Computed values

compound; symmetry; system; functional; remark; result
NaCuHgSnSe4; I-4; +1.2% biaxial strain in the (110) plane; r2SCAN+rVV10; -; "elastic strain energy 1.928 meV per atom; avg. in-plane stress (+ = tension) 0.953 GPa"
Mg2PdIr; Fm-3m; -; DFT (PBEsol); -; "near-Fermi-level density of states (DOS, window half-width ≈ 0.2 eV) 0.341 states/eV per atom; average Fermi velocity 7.668 10⁵ m/s; Drude plasma energy ħω_p averaged over directions 6.376 eV; mean ρ_0 × λ over crystal directions 10.40 10⁻¹⁶ Ω m²"
Bi2SrBaS5; Cm; -; r2SCAN+D3(BJ)-ATM; doubtful: it includes the strain energy of another functional's geometry; Ba2Bi2S5–Sr2Bi2S5 mixing energy (C2/m endmembers as reference) 3.524 meV per atom
GaV2; I4/mmm; -; PET-OMAD-S (machine-learned potential); -; ΔE_f -0.2 eV per atom
zinc-blende SiGe; -; 4.5 GPa; hybrid DFT (HSE06); -; calculated lowest direct bandgap 3.167 eV
NbFr2OF5; I4mm; -3% [100] uniaxial strain; DFT (r2SCAN); without LO-TO splitting; highest Γ-point phonon frequency 888 cm⁻¹
Zr6ScGa2P3; C2/m; -; MACE-MPA-0 (machine-learned potential); -; "modulus of rigidity (Hill average) 45.46 GPa; Hill Young's modulus E_H 119.0 GPa; Poisson's ratio (Voigt–Reuss–Hill average) 0.309; polycrystalline longitudinal sound velocity 5.370 km s⁻¹; polycrystalline transverse sound velocity 2.822 km s⁻¹; Debye temperature from elastic constants 346.2 K"
InY3O; Pm-3m; -; PET-OMAD-S (machine-learned potential); -; "modulus of rigidity (Hill average) 50.49 GPa; Hill Young's modulus E_H 126.3 GPa; C11 147.3 GPa; C12 52.86 GPa; C44 52.80 GPa; Poisson's ratio (Voigt–Reuss–Hill average) 0.251"